Calculated properties

compound  system  method  remark  result
gaseous Fe(CO)3(NCMe)  name: (acetonitrile)tricarbonyliron  B2GP-PLYP-D3(BJ)//ωB97X-D3(BJ)  not checked against measurements; spin-contaminated  vertical ionization energy 6.63 eV; adiabatic electron affinity 0.63 eV; anion vertical detachment energy 0.74 eV
gaseous SiF3(NH2)  name: aminotrifluorosilane  r2SCAN-D4//ωB97X-D3(BJ)  not checked against measurements  vertical ionization energy 11.18 eV; adiabatic ionization energy 10.45 eV
gaseous HfCl4(NHMe2)  name: tetrachloro(dimethylamine)hafnium  B2GP-PLYP-D3(BJ)//ωB97X-D3(BJ)  not checked against measurements  vertical ionization energy 10.83 eV; adiabatic ionization energy (the cation is in loosely held pieces) 9.00 eV; vertical electron affinity 0.13 eV; adiabatic electron affinity 0.62 eV; anion vertical detachment energy 1.41 eV
gaseous SnCl2(CO)  name: carbonyldichlorotin  CCSD(T)//ωB97X-D3(BJ)  not checked against measurements  vertical ionization energy 9.94 eV; adiabatic ionization energy 9.50 eV; vertical electron affinity 0.76 eV; adiabatic electron affinity (the anion is in loosely held pieces) 1.53 eV; anion vertical detachment energy (the anion is in loosely held pieces) 1.79 eV
gaseous RuO(OH)  name: hydroxooxoruthenium  r2SCAN-D4//ωB97X-D3(BJ)  not checked against measurements; a ground state's spin is unsure  vertical ionization energy 8.47 eV; adiabatic ionization energy 8.45 eV; vertical electron affinity 1.40 eV; adiabatic electron affinity 1.57 eV; anion vertical detachment energy 1.59 eV
gaseous GeBrI3  name: bromotriiodogermane  CCSD(T)//ωB97X-D3(BJ)  -  vertical ionization energy 9.52 eV
gaseous ZnMe2(NHMe2)  name: (dimethylamine)dimethylzinc  r2SCAN-D4//ωB97X-D3(BJ)  not checked against measurements  vertical ionization energy 8.19 eV; adiabatic ionization energy 7.31 eV
gaseous CrBr2  name: chromium dibromide  ωB97M-V//ωB97X-D3(BJ)  not checked against measurements; spin-contaminated  vertical ionization energy 9.79 eV